DFT results

AlBInP3 (space group Imm2, no. 44)
functional: DFT (r2SCAN)
atomic volume: 18.9 Å³/atom

YSc2Ag3S6 (space group P31m)
functional: DFT (PBEsol)
atomic volume: 20.7 Å³/atom

Ba2O4PbSr (space group Cmmm, no. 65)
functional: MACE-MPA-0 (machine-learned potential)
atomic volume: 20.0 Å³/atom

GaIrLaY (space group Amm2, no. 38)
functional: DFT (r2SCAN)
atomic volume: 24.2 Å³/atom

Zr4Rh4InGa3 (space group Imm2)
functional: DFT (r2SCAN)
atomic volume: 17.4 Å³/atom

Ge2K2O7Sr2 (space group P-3, no. 147)
functional: hybrid DFT (HSE06)
atomic volume: 18.7 Å³/atom

InBiS2 (space group Cm)
functional: vdW-DF2
atomic volume: 30.6 Å³/atom

Ag5AuTi4 (space group Amm2, no. 38)
functional: DFT (PBEsol)
atomic volume: 16.6 Å³/atom